DFT results

Calculations on an isolated [100] nanowire with a diameter of 0.59 nm, made of OsAl (space group Pm-3m, #221) (longitudinal transport at 300 K, one 6-atom Al3Os3 unit per period) with r2SCAN (remark: not checked against measurements; magnetic here, unlike the bulk, perhaps spuriously; its moments gain little, and may vanish with more k-points) yield a ballistic conductance (Fermi level shifted by -0.2 eV) of 4.77 G₀, a ballistic conductance (Fermi level shifted by -0.1 eV) of 3.50 G₀, a ballistic conductance (Fermi level shifted by +0.1 eV) of 3.92 G₀ and a ballistic conductance (Fermi level shifted by +0.2 eV) of 3.54 G₀.
With r2SCAN, we obtain for a free-standing 0.79 nm diameter [110] nanowire of OsSi (space group Pm-3m) (16 atoms per repeat, as Os8Si8, 300 K, current along the wire) (remark: not checked against measurements; magnetic here, unlike the bulk, perhaps spuriously) a ballistic conductance (Fermi level shifted by -0.2 eV) of 5.66 G₀, a ballistic conductance (Fermi level shifted by -0.1 eV) of 5.36 G₀, a ballistic conductance (Fermi level shifted by +0.1 eV) of 5.34 G₀ and a ballistic conductance (Fermi level shifted by +0.2 eV) of 5.14 G₀.
With RPBE on rescaled r2SCAN geometries, we obtain for a free-standing 0.46 nm diameter [100] nanowire of W2N (space group I41/amd) (6 atoms per repeat, as W4N2, 300 K, current along the wire) (remark: not checked against measurements; very sensitive to the Fermi level; run without spin, though it may be magnetic) a ballistic conductance (Fermi level shifted by -0.2 eV) of 3.00 G₀, a ballistic conductance (Fermi level shifted by -0.1 eV) of 2.54 G₀, a ballistic conductance (Fermi level shifted by +0.1 eV) of 1.99 G₀ and a ballistic conductance (Fermi level shifted by +0.2 eV) of 2.13 G₀.
With RPBE on rescaled r2SCAN geometries, we obtain for an isolated [001] nanowire with a diameter of 0.95 nm, made of PtSi (space group Pnma, #62) (longitudinal transport at 300 K, one 28-atom Pt14Si14 unit per period) (remark: not checked against measurements; partly reconstructed from the ideal cut) a ballistic conductance (Fermi level shifted by -0.2 eV) of 1.80 G₀, a ballistic conductance (Fermi level shifted by -0.1 eV) of 1.26 G₀, a ballistic conductance (Fermi level shifted by +0.1 eV) of 2.71 G₀ and a ballistic conductance (Fermi level shifted by +0.2 eV) of 1.82 G₀.
With RPBE on rescaled r2SCAN geometries, we obtain for an isolated [001] nanowire with a diameter of 0.98 nm, made of Ta2Si (space group I4/mcm, #140) (longitudinal transport at 300 K, one 24-atom Ta16Si8 unit per period) (remark: not checked against measurements; partly reconstructed from the ideal cut; functionals differ widely on its moments) a ballistic conductance of 2.29 G₀, a ballistic conductance per cross-sectional area of 0.229 ×10¹⁵ S/m², a ratio to the bulk's ballistic conductance per area of 0.462, a ratio to the bulk's conductivity (at the same constant relaxation time) of 0.185 and a share of the ballistic conductance in the majority spin channel of 64 %.
With r2SCAN, we obtain for an isolated [100] nanowire with a diameter of 0.62 nm, made of Al3Zr (space group I4/mmm, #139) (D0_23, 7-atom axial repeat (Al5Zr2), T = 300 K, axial transport) (remark: not checked against measurements; magnetic here, unlike the bulk, perhaps spuriously) a ballistic conductance (Fermi level shifted by -0.2 eV) of 2.74 G₀, a ballistic conductance (Fermi level shifted by -0.1 eV) of 3.46 G₀, a ballistic conductance (Fermi level shifted by +0.1 eV) of 3.89 G₀ and a ballistic conductance (Fermi level shifted by +0.2 eV) of 3.49 G₀.
Calculations on an isolated [110] nanowire with a diameter of 0.62 nm, made of Al2Sc (space group Fd-3m, #227) (longitudinal transport at 300 K, one 9-atom Al6Sc3 unit per period) with PBEsol on rescaled r2SCAN geometries (remark: not checked against measurements; functionals differ widely on its moments) yield a ballistic conductance of 2.06 G₀, a ballistic conductance per cross-sectional area of 0.530 ×10¹⁵ S/m², a ratio to the bulk's ballistic conductance per area of 0.973, a ratio to the bulk's conductivity (at the same constant relaxation time) of 0.690 and a share of the ballistic conductance in the better-conducting spin channel of 50 %.
Calculations on a free-standing 0.77 nm diameter [001] nanowire of Al3Hf (space group I4/mmm) (D022 structure, 24 atoms per repeat, as Al18Hf6, 300 K, current along the wire) with RPBE on rescaled r2SCAN geometries (remark: not checked against measurements; partly reconstructed from the ideal cut; functionals differ widely on its moments; its moments gain little, and may vanish with more k-points; very sensitive to the Fermi level) yield a ballistic conductance of 2.50 G₀, a ballistic conductance per cross-sectional area of 0.410 ×10¹⁵ S/m², a ratio to the bulk's ballistic conductance per area of 0.886 and a ratio to the bulk's conductivity (at the same constant relaxation time) of 0.335.
With PBEsol on rescaled r2SCAN geometries, we obtain for an isolated [110] nanowire with a diameter of 0.8 nm, made of HfN (space group Fm-3m, #225) (longitudinal transport at 300 K, one 14-atom Hf7N7 unit per period) (remark: not checked against measurements) a ballistic conductance (Fermi level shifted by -0.2 eV) of 2.17 G₀, a ballistic conductance (Fermi level shifted by -0.1 eV) of 2.81 G₀, a ballistic conductance (Fermi level shifted by +0.1 eV) of 4.32 G₀ and a ballistic conductance (Fermi level shifted by +0.2 eV) of 4.58 G₀.
With PBEsol on rescaled r2SCAN geometries, we obtain for an isolated [001] nanowire with a diameter of 0.93 nm, made of PdSi (space group Pnma, #62) (longitudinal transport at 300 K, one 28-atom Pd14Si14 unit per period) (remark: not checked against measurements; partly reconstructed from the ideal cut) a ballistic conductance of 1.99 G₀, a ballistic conductance per cross-sectional area of 0.231 ×10¹⁵ S/m², a ratio to the bulk's ballistic conductance per area of 0.498 and a ratio to the bulk's conductivity (at the same constant relaxation time) of 0.207.
With RPBE on rescaled r2SCAN geometries, we obtain for an isolated [100] nanowire with a diameter of 1.34 nm, made of Os2Al3 (space group I4/mmm, #139) (longitudinal transport at 300 K, one 32-atom Al19Os13 unit per period) (remark: not checked against measurements; functionals differ widely on its moments; its moments gain little, and may vanish with more k-points) a ballistic conductance of 11.8 G₀, a ballistic conductance per cross-sectional area of 0.635 ×10¹⁵ S/m², a ratio to the bulk's ballistic conductance per area of 1.18 and a ratio to the bulk's conductivity (at the same constant relaxation time) of 0.859.
With RPBE on rescaled r2SCAN geometries, we obtain for an isolated [001] nanowire with a diameter of 0.63 nm, made of Pt2Si (space group I4/mmm, #139) (longitudinal transport at 300 K, one 12-atom Pt8Si4 unit per period) (remark: not checked against measurements) a ballistic conductance (Fermi level shifted by -0.2 eV) of 1.86 G₀, a ballistic conductance (Fermi level shifted by -0.1 eV) of 2.03 G₀, a ballistic conductance (Fermi level shifted by +0.1 eV) of 2.66 G₀ and a ballistic conductance (Fermi level shifted by +0.2 eV) of 1.85 G₀.